{"compound": "Ge2As2Te5", "space_group": "P-3m1", "system": "under uniaxial strain of -1.5% in the [11-20] direction", "method": "LDA", "V/N [Å³/atom]": 26.3}
{"compound": "Ba-Au-Zn compound BaAu5Zn", "space_group": "I-4m2", "method": "r2SCAN", "V/N [Å³/atom]": 20.6}
{"compound": "Nb-Pd compound NbPd2", "space_group": "Immm", "method": "r2SCAN", "V/N [Å³/atom]": 15.6}
{"compound": "La-Al-Sn compound LaAlSn2", "space_group": "P-3m1", "method": "PET-MAD-S 1.6 (machine-learned potential)", "V/N [Å³/atom]": 28.1}